First-principles data

trigonal NaRa2OsO6 (P-3m1) by r²SCAN (remark: the magnetic order is undecided) => net magnetization 0.10 Bohr magnetons per atom
trigonal Bi3Te2S (P-3m1) by r2SCAN+rVV10 => net magnetization 0.00 Bohr magnetons per atom
LiEuSb (P-6m2) by r2SCAN+rVV10 => net magnetization 2.33 Bohr magnetons per atom
hexagonal La2MgAl3 (P6_3/mmc) by r²SCAN => net magnetization 0.00 Bohr magnetons per atom